Computed values

We ran r²SCAN+U on the nickel hafnium oxide Ni3HfO5 in Cm and found that its volumetric mass density is 7.58 g/cm3 and its decomposition energy (negative if stable) is 121 meV per atom.

We ran r²SCAN+U on the silver manganese fluoride AgMn3F8 in P-1 and found that its volumetric mass density is 4.73 g/cm3 and its decomposition energy (negative if stable) is 17 meV per atom.

We ran r²SCAN+rVV10 on GeWO5 in P2_1 and found that its volumetric mass density is 7.63 g/cm3, its decomposition energy (negative if stable) is 55 meV per atom and its cohesion energy is 5.91 eV atom⁻¹.

When V4Mo3O19 in P21/m is calculated with r²SCAN+rVV10, the volumetric mass density is 4.08 g/cm3, the decomposition energy (negative if stable) is 31 meV per atom and the cohesion energy is 5.82 eV atom⁻¹.

We ran DFT (r2SCAN) on spinel Sc2MgSe4 and found that its volumetric mass density is 4.10 g/cm3, its decomposition energy (negative if stable) is -6 meV per atom and its cohesion energy is 4.67 eV atom⁻¹.

When the tin ruthenium selenide SnRu2Se4 in Pnma is calculated with r²SCAN+rVV10, the volumetric mass density is 7.17 g/cm3, the decomposition energy (negative if stable) is 265 meV per atom and the cohesion energy is 4.19 eV atom⁻¹.

We ran DFT (r2SCAN) on the strontium zinc iodide Sr2ZnI6 in P-1 and found that its volumetric mass density is 4.08 g/cm3, its decomposition energy (negative if stable) is 18 meV per atom and its cohesion energy is 2.92 eV atom⁻¹.

When V3P2O8 in C2/m is calculated with r²SCAN+U, the volumetric mass density is 4.25 g/cm3.

When Fe6CoPt in Pm-3 is calculated with DFT (r2SCAN), the volumetric mass density is 9.83 g/cm3, the decomposition energy (negative if stable) is 75 meV per atom, the cohesion energy is 4.90 eV atom⁻¹ and the N(EF) is 0.33 per eV per atom.

We ran r²SCAN+rVV10 on the potassium silver phosphide K3Ag3P2 in R-3m and found that its volumetric mass density is 4.06 g/cm3, its decomposition energy (negative if stable) is -29 meV per atom and its cohesion energy is 2.81 eV atom⁻¹.

We ran DFT (r2SCAN) on ScCaCF in C2/m and found that its volumetric mass density is 3.18 g/cm3, its decomposition energy (negative if stable) is 108 meV per atom and its cohesion energy is 5.44 eV atom⁻¹.

When Sr5C2Te in P2/c is calculated with DFT (r2SCAN), the volumetric mass density is 3.13 g/cm3, the decomposition energy (negative if stable) is 42 meV per atom, the cohesion energy is 3.85 eV atom⁻¹ and the N(EF) is 0.27 per eV per atom.

We ran r²SCAN+U on Ni2WO6 in P-1 and found that its volumetric mass density is 6.84 g/cm3, its decomposition energy (negative if stable) is 107 meV per atom and its N(EF) is 0.14 per eV per atom.

We ran DFT (r2SCAN) on SnGe2 in P-1 and found that its volumetric mass density is 5.47 g/cm3, its decomposition energy (negative if stable) is 29 meV per atom, its cohesion energy is 3.64 eV atom⁻¹ and its N(EF) is 0.00 per eV per atom.

We ran DFT (r2SCAN) on YGe3N5 in P2_1/c and found that its volumetric mass density is 5.20 g/cm3, its decomposition energy (negative if stable) is 138 meV per atom and its cohesion energy is 4.84 eV atom⁻¹.

We ran DFT (r2SCAN) on LaAl2 in Imma and found that its volumetric mass density is 4.15 g/cm3, its decomposition energy (negative if stable) is 31 meV per atom, its cohesion energy is 4.22 eV atom⁻¹ and its N(EF) is 0.57 per eV per atom. Experimentally, LaAl2 (Fd-3m) has a density of 4.74 g/cm³ (X-ray density).

We ran DFT-PBEsol on the Hf-Ni-Sn compound Hf2Ni9Sn in P4/mmm and found that its volumetric mass density is 11.17 g/cm3, its decomposition energy (negative if stable) is 5 meV per atom and its N(EF) is 0.15 per eV per atom.

When the Nb-Mn-Pd compound Nb5Mn4Pd in C2/m is calculated with DFT-PBEsol, the volumetric mass density is 9.07 g/cm3, the decomposition energy (negative if stable) is 106 meV per atom and the N(EF) is 1.26 per eV per atom.

We ran DFT (r2SCAN) on CuLa2SiN4 in P1 and found that its volumetric mass density is 5.94 g/cm3, its decomposition energy (negative if stable) is 117 meV per atom, its cohesion energy is 5.58 eV atom⁻¹ and its N(EF) is 0.05 per eV per atom.

We ran r²SCAN+rVV10 on GeSi2Se6 in P-4n2 and found that its volumetric mass density is 4.28 g/cm3, its decomposition energy (negative if stable) is 24 meV per atom and its cohesion energy is 3.74 eV atom⁻¹.

We ran DFT (r2SCAN) on Nb12Sb4H in P-4m2 and found that its volumetric mass density is 8.96 g/cm3, its cohesion energy is 5.64 eV atom⁻¹ and its N(EF) is 0.266 per eV per atom.

When RhSiSb in P2_1 (no spin) is calculated with r²SCAN+rVV10, the volumetric mass density is 7.25 g/cm3, the cohesion energy is 5.00 eV atom⁻¹ and the N(EF) is 0.104 per eV per atom.

We ran DFT (r2SCAN) on Cd2Zn3O5 in P4/mmm and found that its volumetric mass density is 7.04 g/cm3, its decomposition energy (negative if stable) is 170 meV per atom, its cohesion energy is 3.39 eV atom⁻¹ and its N(EF) is 0.01 per eV per atom.

When VNbP2S6 in C2 is calculated with DFT (r2SCAN), the volumetric mass density is 3.20 g/cm3, the decomposition energy (negative if stable) is 118 meV per atom and the cohesion energy is 4.25 eV atom⁻¹.

We ran DFT (r2SCAN) on the magnesium selenide MgSe in P-62m and found that its volumetric mass density is 3.21 g/cm3 and its cohesion energy is 3.29 eV atom⁻¹. Experiment gives MgSe (phase not stated) a cohesive energy of 662 kJ/mol, or 3.43 eV per atom (heats of formation). Experiment gives MgSe (rock salt, Fm-3m) a density of 4.21 g/cm³.

We ran r²SCAN+rVV10 on NbCrP3 in P21/m (no spin) and found that its volumetric mass density is 5.49 g/cm3, its cohesion energy is 4.84 eV atom⁻¹ and its N(EF) is 0.414 per eV per atom.

We ran DFT (r2SCAN) on the thallium bismuth telluride Tl2Bi2Te in R-3m and found that its volumetric mass density is 8.61 g/cm3, its decomposition energy (negative if stable) is 31 meV per atom, its cohesion energy is 2.39 eV atom⁻¹ and its N(EF) is 0.04 per eV per atom.

When Ge4O7 in P2_1/c is calculated with DFT (r2SCAN), the volumetric mass density is 5.77 g/cm3 and the cohesion energy is 4.93 eV atom⁻¹.

We ran DFT (r2SCAN) on the chromium niobium oxide CrNb5O6 in I4/mmm and found that its volumetric mass density is 7.01 g/cm3, its cohesion energy is 6.53 eV atom⁻¹ and its N(EF) is 0.296 per eV per atom.

When SnAlGaMgAs4 in I-4 is calculated with r²SCAN+rVV10, the volumetric mass density is 4.51 g/cm3, the decomposition energy (negative if stable) is 20 meV per atom and the cohesion energy is 3.48 eV atom⁻¹.

We ran DFT (r2SCAN) on the Co-Ga compound Co3Ga in P4/mmm and found that its volumetric mass density is 8.91 g/cm3, its decomposition energy (negative if stable) is -9 meV per atom, its cohesion energy is 4.36 eV atom⁻¹ and its N(EF) is 0.44 per eV per atom.

When the rubidium strontium beryllium hydride Rb2SrBeH6 in C2/m is calculated with DFT (r2SCAN), the volumetric mass density is 2.63 g/cm3, the decomposition energy (negative if stable) is 76 meV per atom and the cohesion energy is 2.49 eV atom⁻¹.